First-principles data

| formula | case | functional | remark | estimated kinetic energy remaining in the outward motion of Cl once free of the surface, given a recoil of 3.488 eV [eV] | estimated kinetic energy remaining in the outward motion of Cl once free of the surface, given a recoil of 4.956 eV [eV] |
|---|---|---|---|---|---|
| clean Mo(110) surface after addition of 10.7 Cl/nm² | recoil ejection of Cl from the surface, Cl knocked outward at 0° to the surface normal, no atom higher, 1 Cl-Mo bond to the substrate, 0.84 nm² supercell at 0 K | r2SCAN molecular dynamics | not checked against measurements | 0.15 | 1.59 |